Calculated properties

When Sc$_3$In$_2$Se$_6$ [C2/m, No. 12] is calculated with DFT-LDA, the density of electronic states g(E) within roughly 0.4 eV on either side of the Fermi level is 0.259 states/eV per atom. We ran DFT (PBEsol) on RbKN4 [C2/m] and found that its K$_0$ is 22 GPa. When a (010)-oriented PtNi$_3$ surface [C2/m, No. 12] (3.9 Å film) is calculated with r2SCAN meta-GGA, the work function is 4.45 eV. We ran r2SCAN meta-GGA on a neutral Ga vacancy (site 3 of 3) in Ca$_2$ZnGa$_4$Al$_3$ [P$\bar{4}$m2, No. 115] (30-atom cell) and found that its average outward displacement of the defect's nearest neighbors is -0.169 Å and its maximum atomic displacement in the host lattice is 0.300 Å. We ran HSE06 hybrid DFT on a neutral Sn vacancy (site 2 of 2) in TiSn$_2$PtSe$_8$ [P1, No. 1] (24-atom cell) and found that its density of electronic states g(E) within roughly 0.4 eV on either side of the Fermi level is 0.102 states/eV per atom. We ran HSE06 hybrid DFT on a Sn substitutional on Si (8-fold site) in Sr$_3$Si$_5$ [P31m, No. 157] (1 in 15) and found that its density of electronic states g(E) within roughly 0.4 eV on either side of the Fermi level is 0.258 states/eV per atom. We ran WC on BaPd2InGe [P4/nmm] and found that its calculated band-gap energy is 0.00 eV. When a Rh substitutional on Ni in Ni$_2$SiO$_4$ spinel (1 in 16) is calculated with BEEF-vdW, the total spin magnetic moment of the cell is 29 μB and the maximum local spin moment is 1.572 μB. We ran r2SCAN meta-GGA on Na substituting for Cu in Cu2GeS3 [Imm2] (10% Na) and found that its a-axis lattice constant is 3.769 Å, its b-axis lattice constant is 11.21 Å, its cell length c is 5.348 Å, its avg. dopant–NN distance (4 neighbors) is 2.583 Å and its change in average atomic volume is 2.901 %. When N substituting for O (next to 1 Hf and 1 Zr) in Ba3Hf2ZrO9 [P-3m1] (1 in 18) is calculated with DFT (PBEsol), the ΔE$_{sub}$ is 5.45 eV. We ran HSE06+D3(BJ) on neutral Cu at an interstitial site in MoVS$_3$Se [Pmm2, No. 25] (24-atom cell) and found that its density of electronic states g(E) within roughly 0.4 eV on either side of the Fermi level is 0.293 states/eV per atom. When a neutral O vacancy (5-fold site) in Sc$_4$O$_5$ [I4/m, No. 87] (36-atom cell) is calculated with r²SCAN+D3(BJ)-ATM, the density of electronic states g(E) within roughly 0.4 eV on either side of the Fermi level is 0.324 states/eV per atom. When Y$_2$ZnSn [P2$_1$/m, No. 11] is calculated with r2SCAN meta-GGA, the density of electronic states g(E) within roughly 0.2 eV on either side of the Fermi level is 0.882 states/eV per atom. We ran DFT (PBEsol) on a (100)-oriented Mg$_4$MnSTe$_4$ surface [I$\bar{4}$, No. 82] (14.7 Å film) and found that its calculated band-gap energy is 0.82 eV. We ran TM on SrY2F8 [C2] (remark: doubtful) and found that its hole conductivity effective mass (directional harmonic mean) is 2.714 mₑ. When a (110)-oriented half-Heusler HfRhAs surface (8.5 Å film) is calculated with r2SCAN meta-GGA, the mean nearest-neighbor separation is 2.551 Å, the z$_{max}$ − z$_{min}$ of the slab's atomic positions is 6.532 Å and the minimum distance between any two atoms is 2.501 Å. We ran DFT-LDA on a Ti substitutional on Mo in MoNi$_5$ [F$\bar{4}$3m, No. 216] (1 in 4) (remark: doubtful: it includes the strain energy of another functional's geometry) and found that its ΔE$_{sub}$ is -1.70 eV. When a neutral O vacancy in double perovskite Sr$_2$GaTaO$_6$ [Fm$\bar{3}$m, No. 225] (40-atom cell) is calculated with DFT (PBEsol), the calculated width of the largest electronic gap close to E$_F$ is 2.451 eV and the calculated energy separation between the highest filled and lowest empty states is 2.451 eV. We ran DFT (PBEsol) on LiAgAlGaS$_4$ [I$\bar{4}$, No. 82] and found that its Debye temperature Θ$_D$ from the average sound velocity is 307.9 K. We ran r²SCAN+rVV10 on MgRuNiGa [Pmmm, No. 47] and found that its density of electronic states g(E) within roughly 0.4 eV on either side of the Fermi level is 0.529 states/eV per atom. We ran LDA+U on TiSiO$_4$ [Cmmm, No. 65] and found that its calculated band-gap energy is 1.41 eV. We ran r2SCAN meta-GGA on CeCo₂Ge₂ [I4/mmm] (remark: doubtful: it includes the strain energy of another functional's geometry) and found that its formation energy from the elements is -0.55 eV per atom. We ran r2SCAN meta-GGA on a Sb substitutional on Ge (8-fold site) in Ca$_2$ScPd$_4$Ge$_3$ [P$\bar{4}$m2, No. 115] (6.67% Sb) and found that its density of electronic states g(E) within roughly 0.4 eV on either side of the Fermi level is 0.530 states/eV per atom. We ran DFT (PBEsol) on a neutral Ge-on-Co antisite in TiIrCoGe [I-4m2] (32-atom cell, from the pure elements) and found that its E$_{form}$ is 2.01 eV.